DFT results

adsorbed F₂ on clean MgO(100), coverage 0.71 per nm², reacted: split into 2 × F (on Mg), 1 F-F bond opened by r2SCAN+rVV10 -> shortest F-Mg bond length between adsorbate and surface 1.97 Å